Within DFT-LDA, arsenic on the zinc site (As_Zn) in sphalerite zinc telluride (1 out of 27) (remark: doubtful) is found to have a M_tot per cell of 0.428 Bohr magnetons and a max. atomic spin moment ms of 0.087 Bohr magnetons.
Ti2TaNb3 (010) in #2 (16.0 Å thin film) was studied in DFT (PBEsol), where its surface energy equals 2.4 J/m².
TiZnGa (11-20) in #187 (4.2 Å thin film) was studied in rev-vdW-DF2, where its electronic DOS in a window of about ±0.2 eV centered on the Fermi energy equals 1.292 states/eV per atom.
HPbOI (010) in #62 (6.3 Å thin film) was studied in HSE06 hybrid DFT, where its distance between the top and bottom atomic planes of the slab equals 5.488 Å and its shortest interatomic distance equals 0.963 Å.
The (110) surface of In2TeS in Pmn21 (12.5 Å film) was studied in r2SCAN meta-GGA, where its surface energy equals 0.2 J/m².
Within HSE06 hybrid DFT, a film, in (001) orientation, of Ta4Mo (~8 Å slab cut parallel to {100} of the cubic parent structure, with Zr occupying the outermost Ta sites) is found to have a magnetic moment of 0.1 μB/atom.
Within r²SCAN+SOC, tantalum on the hafnium site (Ta_Hf) in HfNbZn2 in #123 (1 out of 8) (remark: doubtful: it includes the strain energy of another functional's geometry) is found to have a substitutional energy of 0.4 eV.
Mg8SiSn3 in #221 was studied in evGW0@r²SCAN, where its calculated smallest direct gap equals 0.376 eV.
A neutral silver vacancy defect (v_Ag) in Co2AuAgSn4 in #10 (32 atoms per supercell, pure elements as reference) was studied in PET-OMat-S (machine-learned potential), where its defect formation energy equals 0.8 eV.
Within DFT (PBEsol), Sc2PBi (11-20) in #166 (9.5 Å thin film) is found to have a surface energy of 1.3 J/m².
Within r2SCAN meta-GGA, cadmium on the lanthanum site (Cd_La) in rhombohedral perovskite lanthanum gallate (1 out of 8) is found to have a unit-cell edge length a of 5.523 Å, a lattice constant c of 13.31 Å, a mean dopant-site bond length (CN = 3) of 2.287 Å and a relative variation of the volume per atom of -0.602 %.
Within B3LYP, In7P5Sb2 in #1 is found to have a calculated width of the largest electronic gap close to EF of 0.829 eV and a calculated gap between the highest occupied and lowest unoccupied levels of 0.829 eV.
Within r2SCAN meta-GGA, the neutral ruthenium self-interstitial (Ru_i) in Y8Ru in #189 (cell size N_atoms = 27) is found to have an electronic DOS in a window of about ±0.4 eV centered on the Fermi energy of 1.127 states/eV per atom.
Within HISS, FeCo7 (11-20) in #187 (3.7 Å thin film) (remark: doubtful: the cells may differ in a second way, such as a distortion that only some of them made, so their differences needn't come from the stated change) is found to have an electronic DOS in a window of about ±0.2 eV centered on the Fermi energy of 0.132 states/eV per atom.
The (110) surface of Pd8Al2Sb in C2/m (11.6 Å film) was studied in r²SCAN+SOC (remark: doubtful: it includes the strain energy of another functional's geometry), where its surface energy equals 1.5 J/m².
Within DFT (PBEsol), Pb5Se4Te in #139 (remark: without LO-TO splitting) is found to have a top zone-centre optical mode of 139 cm^-1.
Selenium on the phosphorus site (Se_P) in TaNb3As2P2 in #5 (with 25% selenium) was studied in r2SCAN meta-GGA, where its electronic DOS in a window of about ±0.4 eV centered on the Fermi energy equals 0.298 states/eV per atom.
FeRh2Al3 in P4/mmm was studied in HSE06 hybrid DFT, where its electronic DOS in a window of about ±0.4 eV centered on the Fermi energy equals 0.185 states/eV per atom.
Sc6Ru4Ir in #44 was studied in HSE06 hybrid DFT, where its calculated electronic band gap equals 0.0 eV.
Within DFT (PBEsol), a neutral tungsten vacancy defect (Va_W) (15-fold site) in V8W5 in #166 (cell size N_atoms = 52) is found to have an electronic DOS in a window of about ±0.4 eV centered on the Fermi energy of 1.009 states/eV per atom.
The (010) surface of In2AlF6 in C2/m (14.5 Å film) was studied in r2SCAN meta-GGA, where its electronic DOS in a window of about ±0.2 eV centered on the Fermi energy equals 0.052 states/eV per atom.
Within DFT-LDA, the (110) surface of Na2LiCoH6 in Fm-3m (9.9 Å film) is found to have an EA of 2.9 eV.
Within r2SCAN meta-GGA, Ti2WNi in Cmmm is found to have a polycrystalline Poisson's ratio ν (Hill average) of 0.353, a polycrystalline longitudinal sound velocity of 5.201 km/s, a vt (polycrystal) of 2.478 km/s and a Debye temperature (elastic) of 338.7 K.
TiRuSi (010) in #62 (3.9 Å thin film) was studied in mTASK, where its vacuum work function equals 3.7 eV.
The (100) surface of BaBF5 in Pmn21 (7.4 Å film) was studied in HSE06 hybrid DFT, where its EA equals 1.4 eV.
CdZn4S3Te2 (100) in #44 (8.1 Å thin film) was studied in r2SCAN meta-GGA, where its surface energy equals 0.3 J/m².
The (010) surface of NbVO5 in P21/m (3.7 Å film) was studied in HSE06 hybrid DFT, where its EA equals 4.2 eV.
A film, in (10-10) orientation, of MgRh2 (~13 Å thick, outermost Mg replaced by In) was studied in r2SCAN meta-GGA, where its vacuum work function equals 4.5 eV.
Within r2SCAN meta-GGA, Ag2CdSiSeTe3 in P1 is found to have a mean atomic volume of 30 A^3/atom.
Within r²SCAN+rVV10, ScZn2 in P6/mmm is found to have a mean atomic volume of 17 A^3/atom.
Within DFT (PBEsol), Mn2Fe2Pd3 in Imm2 (remark: doubtful) is found to have a unit-cell edge length a of 2.640 Å, a unit-cell parameter b of 3.549 Å, a lattice constant c of 18.94 Å, a theoretical density of 10.12 g/cm³, a nearest-neighbor distance averaged over all atoms of 2.493 Å and an average distance from Pd to its 11 nearest neighbors of 2.665 Å.
Al3GaTe10 in #8 was studied in evGW0@r²SCAN, where its calculated electronic band gap equals 1.5 eV.